Computed values

| formula | symmetry | functional | lowest ω_opt(Γ) (< 0 if imaginary) [cm-1] | direction-averaged optical dielectric constant | static refractive index n(0) averaged over directions |
|---|---|---|---|---|---|
| ordered In₀.₂Al₀.₈Sb | I4̄m2 | r2SCAN+D3(BJ)-ATM | 42.59 | 10.81 | 3.288 |